Simulation summary

When Ta5Mo4Pt (1 0 1) in No. 123 (12.6 Å thick) is calculated with HISS (remark: doubtful: the cells may differ in a second way, such as a distortion that only some of them made, so their differences needn't come from the stated change), the work function Φ is 3.67 eV.
We ran HSE on a neutral Zr antisite on the Te site (Zr(Te)) (next to 4 Zr) in a sheet of ZrTe3 (32-atom supercell) (remark: doubtful) and found that its work function Φ is 5.08 eV.
When a (10-10) slab of SnAs (thickness of about 10 Å, with substitution of the outermost As by P) is calculated with GGA-PBEsol, the work function Φ is 4.94 eV.
When YbH2O2Cl (0 1 0) in No. 11 (3.5 Å thick) is calculated with GGA-PBEsol, the work function Φ is 6.41 eV.